First-principles data

crystal	space group	system	method	remark	result
3C-silicon carbide	F-43m, No. 216	Pb_C, q = +3, S = 3/2, without phonon–carrier scattering, n_def = 1×10²⁰ cm⁻³	PBEsol (partly with r2SCAN force constants) + T-matrix and Boltzmann transport	the same calculation in r2SCAN missed its lab check on dopants that give free carriers; leaves out scattering by the defect's spin or reorientation; from a small supercell, whose images affect the defect strongly	κL (300 K, defect mass perturbation only) 151 W/m-K
bixbyite indium oxide	-	Ni_In, In(S6) site, -1 charge state, 2 unpaired electrons, without free-carrier scattering, defect density 1×10^20 cm^-3	PBEsol (partly with r2SCAN force constants) + T-matrix and Boltzmann transport	the same calculation in r2SCAN missed its lab check on dopants that give free carriers; the defect's scattering is probably a little low; leaves out scattering by the defect's spin or reorientation	κL (300 K, defect IFC perturbation only) 12.4 W/m-K
ZnInGaO4 (indium gallium zinc oxide)	R3m, No. 160	Co_Zn, ordered supercell, q = 0, 3 unpaired spins, defect density 1e20 cm⁻³	PBEsol (partly with r2SCAN force constants) + T-matrix and Boltzmann transport	the same calculation in r2SCAN missed its lab check; leaves out scattering by the defect's spin or reorientation; the real, disordered material conducts heat much less well; sensitive to a small gap between the defect's levels	300 K lattice thermal conductivity k⊥c 25.3 W/m-K; lattice contribution to the thermal conductivity in the c direction at room temperature 16.6 W/m-K
cassiterite (tin dioxide)	-	Mn_Sn, charge q = 0, 2S = 3, direction-averaged	r2SCAN + T-matrix and Boltzmann transport	this method missed its lab check; leaves out scattering by the defect's spin or reorientation	lattice thermal conductivity κL (300 K, 1e17 defects/cm³) 47.1 W/m-K; lattice thermal conductivity (LTC) with 1 × 10^18 defects/cm^3 at room temperature 47.1 W/m-K; lattice thermal conductivity (LTC) with 1 × 10^19 defects/cm^3 at room temperature 46.3 W/m-K; lattice thermal conductivity at room temperature for a defect concentration of 1 × 10²⁰ cm⁻³ 40.8 W/m-K; lattice part of the thermal conductivity at room temperature with 1 × 10²¹ defects per cm³ 24.8 W/m-K
zincite (zinc oxide)	-	Ba_Zn, neutral charge state, defect density 1×10²⁰ cm⁻³	HSE06 (partly with r2SCAN force constants) + T-matrix and Boltzmann transport	the same calculation in r2SCAN missed its lab check; may not be converged in the phonon mesh	300 K lattice thermal conductivity k⊥c 27.4 W/m-K; lattice contribution to the thermal conductivity in the c direction at room temperature 29.7 W/m-K
rock-salt magnesium oxide	-	Re_Mg, q = +2, S = 3/2, without phonon–carrier scattering, n_def = 1×10²⁰ cm⁻³	r2SCAN + T-matrix and Boltzmann transport	this method missed its lab check on dopants that give free carriers; the defect's scattering is probably a little low; leaves out scattering by the defect's spin or reorientation	phonon thermal conductivity at room temperature with mean free paths limited to 20 nm by boundary scattering 15.8 W/m-K; phonon thermal conductivity at room temperature with mean free paths limited to 100 nm by boundary scattering 23.4 W/m-K; phonon thermal conductivity at room temperature with mean free paths limited to 1000 nm by boundary scattering 29.5 W/m-K
B3 aluminum antimonide	-	Co_Al, charge state -1, 3 unpaired electrons, free-carrier scattering neglected	PBEsol (partly with r2SCAN force constants) + T-matrix and Boltzmann transport	the same calculation in r2SCAN missed its lab check on dopants that give free carriers; the defect's scattering is probably a little low; leaves out scattering by the defect's spin or reorientation	lattice thermal conductivity κL (300 K, 1e17 defects/cm³) 40.8 W/m-K; lattice thermal conductivity (LTC) with 1 × 10^18 defects/cm^3 at room temperature 40.7 W/m-K; lattice thermal conductivity (LTC) with 1 × 10^19 defects/cm^3 at room temperature 39.7 W/m-K; lattice thermal conductivity at room temperature for a defect concentration of 1 × 10²⁰ cm⁻³ 32.9 W/m-K; lattice part of the thermal conductivity at room temperature with 1 × 10²¹ defects per cm³ 16.7 W/m-K
zinc-blende boron nitride	-	Fe_B, q = -1, S = 4/2, without phonon–carrier scattering, n_def = 1×10²⁰ cm⁻³	r2SCAN + T-matrix and Boltzmann transport	this method missed its lab check on dopants that give free carriers; the defect's scattering is probably a little low; leaves out scattering by the defect's spin or reorientation	phonon thermal conductivity at room temperature with mean free paths limited to 20 nm by boundary scattering 55.1 W/m-K; phonon thermal conductivity at room temperature with mean free paths limited to 100 nm by boundary scattering 130 W/m-K; phonon thermal conductivity at room temperature with mean free paths limited to 1000 nm by boundary scattering 217 W/m-K